DFT results

Formula & Symmetry & System & Theory & Result & measured \\
\hline
Ni$_{2}$Ta$_{6}$C$_{3}$S$_{6}$ & P$\bar{3}$m1 & - & r2SCAN+rVV10 & calculated density 9.63 g/cc; atomisation energy per atom 6.91 eV per atom; electronic density of states at the Fermi level N(E$_{F}$) 0.16 per eV per atom & - \\
MnGa2 & P4/mmm & - & r2SCAN+rVV10 & calculated density 7.28 g/cc; energy above the lowest-energy combination of other phases 17 meV per atom; atomisation energy per atom 3.35 eV per atom; electronic density of states at the Fermi level N(E$_{F}$) 0.39 per eV per atom & - \\
Gd2FeCoI (gadolinium iron cobalt iodide) & P63/mmc & - & r²SCAN & calculated density 7.47 g/cc; energy above the lowest-energy combination of other phases 20 meV per atom; atomisation energy per atom 4.28 eV per atom; electronic density of states at the Fermi level N(E$_{F}$) 0.34 per eV per atom & - \\
CoMn$_{2}$O$_{4}$ & Cm & - & r2SCAN+U & calculated density 5.12 g/cc; energy above the lowest-energy combination of other phases 29 meV per atom & - \\
LuBeGe & P6$_{3}$/mmc & - & r²SCAN & calculated density 8.47 g/cc; atomisation energy per atom 4.68 eV per atom; electronic density of states at the Fermi level N(E$_{F}$) 0.35 per eV per atom & - \\
CsTl$_{3}$Br$_{4}$ & R$\bar{3}$m & - & r2SCAN+rVV10 & calculated density 6.73 g/cc; energy above the lowest-energy combination of other phases 11 meV per atom; atomisation energy per atom 2.94 eV per atom & - \\
LiLu$_{3}$O$_{5}$ & P$\bar{1}$ & - & r²SCAN & calculated density 8.74 g/cc; energy above the lowest-energy combination of other phases 56 meV per atom; atomisation energy per atom 6.70 eV per atom & - \\
Ca$_{6}$GaBi$_{2}$ & P$\bar{6}$2m & - & r2SCAN+rVV10 & calculated density 4.26 g/cc; atomisation energy per atom 3.12 eV per atom; electronic density of states at the Fermi level N(E$_{F}$) 0.298 per eV per atom & - \\
LiTaCo$_{2}$H$_{6}$ & Fm$\bar{3}$m & - & r²SCAN & calculated density 7.76 g/cc; atomisation energy per atom 3.33 eV per atom; electronic density of states at the Fermi level N(E$_{F}$) 0.35 per eV per atom & - \\
PtSnF$_{8}$ & C2 & - & r2SCAN+rVV10 & calculated density 6.42 g/cc; energy above the lowest-energy combination of other phases 59 meV per atom; atomisation energy per atom 3.68 eV per atom & - \\
Cs$_{3}$Ca$_{2}$Br$_{7}$ & I4/mmm & - & r2SCAN+rVV10 & calculated density 3.74 g/cc; energy above the lowest-energy combination of other phases 3 meV per atom; atomisation energy per atom 3.65 eV per atom & - \\
Rb$_{9}$Ni$_{8}$O$_{17}$ & Imm2 & - & r2SCAN+U & calculated density 3.68 g/cc; energy above the lowest-energy combination of other phases 40 meV per atom & - \\
O$_{2}$H$_{5}$Cl & C2/m & ISPIN = 1 & optB86b-vdW & calculated density 1.56 g/cc & O2H5Cl (solid, P21/c): density = 1.46 g/cm³ \\
Ba$_{2}$Cd(CN)$_{6}$ & C2 & - & r²SCAN & calculated density 2.79 g/cc; energy above the lowest-energy combination of other phases 368 meV per atom; atomisation energy per atom 5.44 eV per atom & - \\
(H$_{3}$O)CoCl$_{3}$ & R3c & - & r²SCAN & calculated density 2.75 g/cc; energy above the lowest-energy combination of other phases 39 meV per atom; atomisation energy per atom 3.23 eV per atom & - \\
K$_{3}$NaW$_{2}$Tc$_{2}$O$_{12}$ & I$\bar{4}$m2 & - & r2SCAN+rVV10 & calculated density 6.28 g/cc; energy above the lowest-energy combination of other phases 7 meV per atom; atomisation energy per atom 5.60 eV per atom; electronic density of states at the Fermi level N(E$_{F}$) 0.08 per eV per atom & - \\
WMoPt$_{2}$ & Pmm2 & ISPIN = 1 & r²SCAN & calculated density 18.31 g/cc; atomisation energy per atom 6.54 eV per atom; electronic density of states at the Fermi level N(E$_{F}$) 0.65 per eV per atom & - \\
Eu$_{2}$O$_{2}$H & R3m & - & PBE & calculated density 7.15 g/cc; energy above the lowest-energy combination of other phases 58 meV per atom; atomisation energy per atom 4.65 eV per atom; electronic density of states at the Fermi level N(E$_{F}$) 0.51 per eV per atom & - \\
CsKCoO$_{3}$ & Aem2 & - & r2SCAN+U & calculated density 3.84 g/cc; energy above the lowest-energy combination of other phases 33 meV per atom & - \\
Y2Tc2O7 & Fd-3m & - & r²SCAN & calculated density 6.04 g/cc; atomisation energy per atom 6.44 eV per atom & - \\
La$_{3}$Bi$_{5}$O$_{8}$Te$_{4}$ & Cm & - & r2SCAN+D4 & calculated density 8.36 g/cc; energy above the lowest-energy combination of other phases 36 meV per atom & - \\
WMoC & P2$_{1}$3 & - & PBE & calculated density 13.06 g/cc; atomisation energy per atom 7.36 eV per atom; electronic density of states at the Fermi level N(E$_{F}$) 0.67 per eV per atom & - \\
MgSbAsO$_{6}$ & P312 & - & r²SCAN & calculated density 5.40 g/cc; energy above the lowest-energy combination of other phases 58 meV per atom; atomisation energy per atom 4.49 eV per atom & - \\
Li2YBiI6 & P21/m & - & r²SCAN & calculated density 4.76 g/cc; energy above the lowest-energy combination of other phases 53 meV per atom; atomisation energy per atom 2.94 eV per atom & - \\
Bi$_{2}$InGaO$_{6}$ & Cm & - & vdW-DF3-opt2 & calculated density 7.95 g/cc; energy above the lowest-energy combination of other phases 56 meV per atom & - \\
CsZnMoF$_{6}$ & Imma & - & PBE & calculated density 4.28 g/cc; energy above the lowest-energy combination of other phases 37 meV per atom; atomisation energy per atom 4.10 eV per atom & - \\
LaCo5P3 & Cmcm & - & r²SCAN & calculated density 7.42 g/cc; energy above the lowest-energy combination of other phases -5 meV per atom; atomisation energy per atom 4.91 eV per atom; electronic density of states at the Fermi level N(E$_{F}$) 0.43 per eV per atom & density = 7.22 g/cm³ (X-ray density, X-ray diffraction) \\
VOF & P41212 & - & r2SCAN+U & calculated density 4.33 g/cc; energy above the lowest-energy combination of other phases 6 meV per atom & VOF (rutile, P42/mnm): density = 4.46 g/cm³ (directly observed density) \\
Cs$_{2}$O & Fd$\bar{3}$m & - & r2SCAN+rVV10 & calculated density 4.87 g/cc; energy above the lowest-energy combination of other phases -150 meV per atom; atomisation energy per atom 2.66 eV per atom & Cs2O (R-3m): density = 4.65 g/cm³, cohesive energy = 2.5 eV per atom \\
MnTcO$_{3}$ & R3 & - & r2SCAN+U & calculated density 5.97 g/cc & - \\
Na$_{2}$LiAs & Cmcm & - & PBE & calculated density 2.30 g/cc; energy above the lowest-energy combination of other phases 53 meV per atom; atomisation energy per atom 2.16 eV per atom & - \\
AlB4O6N & P63mc & - & r²SCAN & calculated density 3.31 g/cc; energy above the lowest-energy combination of other phases -48 meV per atom; atomisation energy per atom 6.76 eV per atom & - \\